DFT results

Sb₃GaSe₂S₂Te₂, isolated sheet by PET-MAD-S 1.6 (machine-learned potential) (remark: doubtful: the cell and its end members may not have kept one structure) → mixing enthalpy ΔH_mix with respect to Sb₃GaSe₄Te₂ and Sb₃GaS₄Te₂ in the same 2D structure 10.75 meV/atom
Sb3GaSe3STe2, sheet by BLYP (remark: doubtful: it includes the strain energy of another functional's geometry) → mixing enthalpy ΔH_mix with respect to Sb₃GaSe₄Te₂ and Sb₃GaS₄Te₂ in the same 2D structure -4.489 meV/atom
Sb₃GaSeS₃Te₂, isolated sheet by BLYP (remark: doubtful: it includes the strain energy of another functional's geometry) → mixing enthalpy ΔH_mix with respect to Sb₃GaSe₄Te₂ and Sb₃GaS₄Te₂ in the same 2D structure 7.365 meV/atom